| Crystal | Space group | System | Method | Electron affinity [eV] |
|---|---|---|---|---|
| MgZnTe2 | Pmc21 | (110) surface, 3.9 Å film | DFT (LDA) | 3.43 |